{"compound": "(11-20)-oriented α-AlF3", "system": "reaction AlCl3* → Al vacancy + AlCl3(g) at a top Al atom (originally bonded to 5 F), 1.39 nm² cell", "method": "rev-vdW-DF2//r2SCAN+rVV10", "remark": "not checked against measurements; a state may be metastable", "energy change on desorption of the etch product [eV]": 2.23}
{"compound": "SiBr2I* → SiBrI* + Br* on the Si-terminated C54-TiSi2(111) surface", "method": "harmonic transition-state theory on optB88-vdW//rev-vdW-DF2", "remark": "the same calculation in rev-vdW-DF2 missed its lab check on barriers", "200 °C forward rate constant, log10(k/s⁻¹)": 10.9, "300 °C forward rate constant, log10(k/s⁻¹)": 11.2, "400 °C forward rate constant, log10(k/s⁻¹)": 11.4, "common logarithm of the rate constant of the back reaction in s⁻¹ per site, at 300 °C and unit coverages": 10.8}
{"compound": "gas-phase abstraction pathway from VOCl3 + SiH3 to VOCl2 + SiH3Cl", "method": "ωB97X-D3(BJ)", "Hirshfeld atomic charge of vanadium in product 1 [e]": 0.57, "distance between the newly bonded Si and Cl atoms in the second product [Å]": 2.05, "Si–Cl Mayer bond order in the second product (new bond)": 1.13, "Hirshfeld charge at the Si center of the second product [e]": 0.34}
{"compound": "SiC", "space_group": "P63mc", "system": "recoiling Si atom, 4H polytype, on one of the polytype's inequivalent sites, bonded to 4 C, 192-atom cell at 0 K, kicked along [-0.2 -0.8 1 0.35], 54° from pointing at a bonded neighbour, on a line that passes 0.7 Å from the Si atom 4.3 Å ahead, one trajectory after a recoil of 67.5 eV", "method": "PBEsol on r2SCAN geometries", "remark": "not checked against measurements", "E_stored (relaxed defect configuration) [eV]": 15.90}
{"compound": "N occupying the oxygen site in a-InGaZnO4 cooled from the melt at 270 K/ps", "system": "charge 0, with N bonded to Zn at 1.89 Å, Ga at 1.90 Å, Zn at 2.07 Å, In at 2.23 Å", "method": "DFT-r2SCAN", "remark": "a learned potential made the glass", "QTAIM charge of that N atom [e]": -1.36}
{"compound": "breakdown of CNH2 already adsorbed on cobalt (0001) into NH2* and adsorbed C", "method": "rev-vdW-DF2", "remark": "not checked against measurements", "energy change of the surface reaction, each species adsorbed on its own [eV]": 0.39}
{"compound": "loss of one H atom from adsorbed CH3CH2CH2 to the N/Ti-terminated TiN(100) surface, leaving CH3CHCH2* and H*", "method": "rev-vdW-DF2", "C–H distance in the transition state, breaking bond [Å]": 1.84, "ν_imag of the transition state (magnitude, slab frozen) [cm^-1]": 523, "net Bader charge on the adsorbate in the activated complex [e]": -0.51, "zero-point vibrational energy correction to the forward reaction barrier [eV]": -0.15}
{"compound": "overlayer of SiH3 on Si-terminated Mo5Si3(110)", "system": "1.01 nm² cell", "method": "rev-vdW-DF2", "Φ(θ = 5.0 nm⁻²) [eV]": 4.77, "mean Bader charge per adsorbate at 5.0 per nm² [e]": -0.09, "Φ(θ = 6.0 nm⁻²) [eV]": 4.76, "mean Bader charge per adsorbate at 6.0 per nm² [e]": -0.06, "Φ(θ = 7.0 nm⁻²) [eV]": 4.66, "mean Bader charge per adsorbate at 7.0 per nm² [e]": -0.05}
{"compound": "hydroxylated monoclinic HfO2(001), with 7.6 bridging OH per nm²", "system": "band of the antisymmetric C-H stretch of CH3 bonded to Si (6 modes per cell) at the reacting site after the step O-H* + SiMe3(NMe2) → O-SiMe3* + HNMe2, 1.1 nm² cell", "method": "rev-vdW-DF2", "remark": "not checked against measurements; the product may have lower forms", "IR band intensity per simulation cell (electric field along the surface normal) [km/mol]": 21}
{"compound": "hydroxylated monoclinic ZrO2(-111) surface with a bridging OH density of 4.5 nm⁻²", "system": "reaction O-Zr(C5H5)(NMe2)2* + H2O → O-Zr(C5H5)(NMe2)(OH)* + HNMe2 (co-reactant's ligand exchange; following O-H* + ZrCp(NMe2)3 → O-Zr(C5H5)(NMe2)2* + HNMe2; the grafted Zr is bonded to two O of the surface), 1.33 nm² cell", "method": "HSE06-D3(BJ)//r2SCAN+rVV10", "remark": "r2SCAN+rVV10 missed its lab check on barriers; a higher saddle may lie on the way; the barrier may be largely the molecule's release from another site", "activation barrier from the adsorbed state [eV]": 1.81, "E_TS relative to separated reactants [eV]": 0.66, "E_a,rev (from adsorbed products) [eV]": 0.81}
{"compound": "reaction TaN* → Ta* + N* on N-terminated ε-TaN(10-11)", "method": "rev-vdW-DF2", "remark": "the barrier may be far too high, as the path may not begin at the reactant's lowest pose", "Ta–N distance in the transition state, breaking bond [Å]": 3.26, "ν_imag of the transition state (magnitude, slab frozen) [cm^-1]": 37, "net Bader charge on the adsorbate in the activated complex [e]": -0.49, "zero-point vibrational energy correction to the forward reaction barrier [eV]": -0.03}
{"compound": "gas-phase dissociative ionization e⁻ + BMe2(OiPr) → BMe(OiPr) + CH3⁺ + 2 e⁻", "method": "PBE0-D3(BJ)//ωB97X-D3(BJ)", "remark": "not checked against measurements", "thermodynamic threshold (T = 0 K) [eV]": 14.21}
{"compound": "hydroxylated hexagonal La2O3(0001), with 10.0 OH per nm²", "system": "S atom (in C2H5S; bonded to C, and to 2 La of the surface; accepting an H bond from O) of the adsorbed product of the step OH* + EtSH → SEt* + H2O, coverage 0.83 per nm²", "method": "r2SCAN on r2SCAN+rVV10 geometries", "remark": "one of several forms of this termination; the surface is metastable, as it has a lower form; the product may have lower forms; a little less sure, as it converged slowly", "q_Bader(S) with the core hole (hole charge included) [e]": -0.34, "gain in QTAIM electron population of the adsorbate due to the core hole (exaggerates the charge transfer)": 0.23}
{"compound": "gas-phase dissociation SnCl4(OMe2) → SnCl4 + Me2O", "method": "PBE0-D3(BJ)//ωB97X-D3(BJ)", "remark": "not checked against measurements", "bond dissociation energy D_0 [eV]": 0.34}
{"compound": "aqueous cleavage of the Si-O bond of Si(OSiH3)(OH)2-OSiH3 (a cluster model of SiO2) by water (helped by acetic acid)", "system": "3 further explicit waters, etchant at 1 mol/L, associative path", "method": "r2SCAN-D4/SMD//B3LYP-D4", "remark": "this method missed its lab check; in ωB97M-V/SMD it lies below a neighboring minimum, so is no barrier from that side", "free energy of the hydrogen-transfer transition state TS2 with respect to the isolated reactants at 25 °C [kJ/mol]": 61.1, "free energy of the third activated complex (H transfer) relative to the sum of the individual reactant free energies at 25 °C [kJ/mol]": 62.6, "ΔG(isolated reactants → Si–O cleavage TS4) at 25 °C [kJ/mol]": 72.2}
{"compound": "wurtzite AlN doped with Sc (50% of all cation sites), with the dopants filling adjacent c-planes in sequence", "system": "stress-free, Al24Sc24N48 cell", "method": "HSE06 on r2SCAN+rVV10 geometries", "remark": "this method missed its lab check", "calculated band gap (counting any defect levels) [eV]": 4.4}
{"compound": "gaseous MoCp2(NH2)⁻", "system": "singlet, anion of: amidobis(cyclopentadienyl)molybdenum", "method": "ωB97X-D3(BJ)", "energy of zero-point vibrations [eV]": 5.254}
{"compound": "a regular Si-Si bond near the interface of nitrided SiO2 on Si(001)", "system": "1.2 Å into the Si from interface 1, total charge 0, reaction: Si-Si + NH3 → Si-NH2 + H-Si", "method": "HISS", "remark": "one path at one site in one model; not checked against measurements", "E_IS − E(site⁰) − E(NH3, gas) [eV]": 0.14, "energy at the top of the minimum-energy path relative to the unreacted neutral site and isolated NH3 [eV]": 2.47, "energy of the reaction-path end point relative to the neutral site and NH3 at infinite separation [eV]": 0.85}
{"compound": "In-Ga-O in the amorphous phase (In:Ga at. ratio 1:1)", "system": "Ga atom (bonded to 4 O at 1.81 to 1.85 Å), defect-free, quenched sample 4", "method": "HSE06 on r2SCAN geometries", "remark": "such values missed their lab check; a learned potential made the glass", "⁷¹Ga quadrupole coupling constant (C_Q) [MHz]": 13.2}
{"compound": "a-SiO2 with a surface OH coverage of 4.1 per nm²", "system": "reaction OH* + iPrOH → OiPr* + H2O (iPrOH = isopropanol), 1.45 nm² cell", "method": "optB88-vdW//r2SCAN+rVV10", "remark": "not checked against measurements; one patch of a glass that a learned potential made; the slab has a lower form", "net reaction energy with reactants and products at infinite separation [eV]": -0.22}
{"compound": "gas-phase dissociative ionization e⁻ + AlMe(tBu) → AlMe⁺ + tBu + 2 e⁻", "method": "CCSD(T)//ωB97X-D3(BJ)", "remark": "not checked against measurements", "thermodynamic threshold (T = 0 K) [eV]": 9.18}
{"compound": "C adlayer on the Rh(211) surface", "system": "1.07 nm² cell", "method": "r2SCAN+rVV10//rev-vdW-DF2", "remark": "the surface itself rearranges; the slab's lower magnetic state isn't used", "mean reaction energy per adsorbate for forming the adlayer from CH4(g) and H2(g), at 5.6 nm⁻² [eV]": 1.37, "mean reaction energy per adsorbate for forming the adlayer from CH4(g) and H2(g), at 7.5 nm⁻² [eV]": 1.46, "mean reaction energy per adsorbate for forming the adlayer from CH4(g) and H2(g), at 9.4 nm⁻² [eV]": 1.51, "mean reaction energy per adsorbate for forming the adlayer from CH4(g) and H2(g), at 11.2 nm⁻² [eV]": 1.62, "mean reaction energy per adsorbate for forming the adlayer from CH4(g) and H2(g), at 13.1 nm⁻² [eV]": 1.83}
{"compound": "aqueous-phase Si-N cleavage by HF + AcOH in Si(NH2)3-NHSiH3 (SiN cluster model)", "system": "3 further explicit waters, etchant at 1 mol/L, its parts already together, associative path", "method": "LC-ωPBE-D3(BJ)/SMD//B3LYP-D4", "remark": "this method missed its lab check; probably overstates the barrier, as another protonated group would leave first; ωB97M-V's Si-N barriers are far below those from measured etch rates", "ΔG‡(25 °C, largest rise from reactants or any earlier minimum) [kJ/mol]": 35.4, "common logarithm of the transition-state theory (TST) rate per bond per second with 1 molar pre-associated etchant at 25 °C": 6.6}
{"compound": "the reaction Al(N(CH3)2)2Cl* → Al(N(CH3)2)2* + Cl* on Al/Ni-terminated NiAl(110)", "method": "RPBE//rev-vdW-DF2", "remark": "the saddle has no imaginary mode on a rigid slab; the top lies below the separated reactants or products", "activation energy (E_a) relative to the adsorbed reactant state [eV]": 0.73, "transition-state energy relative to the gas-phase reactant [eV]": -0.30}